According to r2SCAN, yttrium-site hafnium in C-type Y2O3 has an ε(+/0) − Ev of 4.39 eV and an ε(0/−) − Ev of 4.75 eV.
At the HSE06 level, a vacancy–calcium defect pair (V_O–Ca_Ga) in beta-Ga2O3 shows an ε(3+/2+) − Ev of 0.29 eV, an Ec − ε(3+/2+) of 3.89 eV, an ε(2+/+) − Ev of 0.36 eV, an Ec − ε(2+/+) of 3.82 eV, an ε(+/−) − Ev of 3.02 eV and an Ec − ε(+/−) of 1.16 eV.
At the r2SCAN with HSE06 band edges level, mercury-site lithium in Cu2 Ge1 Hg1 S2 Se2 [#5] shows an ε(0/−) − Ev of 0.02 eV and an Ec − ε(0/−) of 0.74 eV.
According to HSE06, F on O's site in CsCdP3O9 [Pnma] (site 4c at 0.36 0.25 0.57) has an ε(+/−) − Ev of 4.26 eV and an Ec − ε(+/−) of 2.16 eV.
According to HSE06, arsenic on the indium site in Al2 As3 In1 [#9] has an ε(2+/+) − Ev of 0.54 eV, an Ec − ε(2+/+) of 1.49 eV, an ε(+/0) − Ev of 0.94 eV, an Ec − ε(+/0) of 1.10 eV, an ε(0/−) − Ev of 2.01 eV and an Ec − ε(0/−) of 0.03 eV.
At the r2SCAN with HSE06 band edges level, a vacancy on the copper sublattice in Ag1 Al2 Cu1 S4 [#121] shows an ε(0/−) − Ev of 0.25 eV and an Ec − ε(0/−) of 2.33 eV.
At the HSE06 level, As on Si's site in α-Si3N4 [P31c] (site 6c at 0.08 0.51 0) (remark: further charges may be stable) shows an ε(+/−) − Ev of 3.44 eV, an Ec − ε(+/−) of 2.69 eV, an ε(−/3−) − Ev of 5.16 eV and an Ec − ε(−/3−) of 0.98 eV.
According to r2SCAN with HSE06 band edges, mercury-site erbium in ordered Hg0.5Zn0.5S [#115] (remark: 4f levels left out) has an ε(+/0) − Ev of 1.53 eV and an Ec − ε(+/0) of 0.01 eV.
At the r2SCAN with HSE06 band edges level, oxygen-site fluorine in La2 O4 Se1 Si1 [#57] (reduced coordinates (0.23, 0.58, 0.03), position 8e) shows an ε(+/−) − Ev of 2.48 eV and an Ec − ε(+/−) of 1.28 eV.
According to r2SCAN, a sulfur–carbon defect pair (S_N–C_Ga) in wurtzite GaN [#186] (remark: the host may rearrange around C_Ga–S_N(0)) has an ε(+/0) − Ev of 2.52 eV.
According to HSE06, indium-site manganese in In1 P1 S4 [#82] has an ε(0/−) − Ev of 0.81 eV and an Ec − ε(0/−) of 2.69 eV.
According to HSE06, a vacancy on the silicon sublattice in Se3 Si1 Y1 [#14] (remark: further charges may be stable) has an ε(+/0) − Ev of 0.36 eV, an Ec − ε(+/0) of 2.36 eV, an ε(0/2−) − Ev of 1.18 eV, an Ec − ε(0/2−) of 1.54 eV, an ε(2−/4−) − Ev of 2.41 eV and an Ec − ε(2−/4−) of 0.31 eV.
At the r2SCAN with HSE06 band edges level, selenium on the gallium site in chalcopyrite CuGaSe2 shows an ε(+/0) − Ev of 0.48 eV, an Ec − ε(+/0) of 0.87 eV, an ε(0/−) − Ev of 0.85 eV and an Ec − ε(0/−) of 0.50 eV.
According to r2SCAN+rVV10 with HSE06 band edges, cadmium-site lithium in Ag2 Cd1 S2 Se2 Sn1 [#42] has an ε(0/−) − Ev of 0.05 eV and an Ec − ε(0/−) of 0.86 eV.
According to r2SCAN with HSE06 band edges, interstitial Pb in PbTi3O7 [P21/m] (remark: further charges may be stable) has an ε(4+/2+) − Ev of 0.85 eV and an Ec − ε(4+/2+) of 2.46 eV.
At the r2SCAN with HSE06 band edges level, Cd vacancy in Cd3O2S [Cc] (site 4a at 0.06 0.23 0.51) (remark: further charges may be stable) shows an ε(+/0) − Ev of 1.13 eV and an Ec − ε(+/0) of 0.01 eV.